Calculated properties

amorphous aluminum barium silicon strontium oxynitride (Al0.54Ba0.25Si0.16Sr0.05O1.187N0.162); r2SCAN+rVV10 (remark: a learned potential made the glass); density 3.73 g/cm³